| Compound | Space group | System | Functional | γ_avg [J/m2] | Mean surface stress (fxx + fyy)/2 (tension positive) [N/m] |
|---|---|---|---|---|---|
| half-Heusler LiAuSb (111) surface | - | Au termination above Sb and, on the other side, Li termination above Sb | DFT-r2SCAN | 0.38 | -1.4 |
| Ca1 Ga4 Ni1 (010) surface | Cmcm | Ga termination above Ca and, on the other side, 2 Ga termination above Ga | DFT-r2SCAN | 1.04 | -0.1 |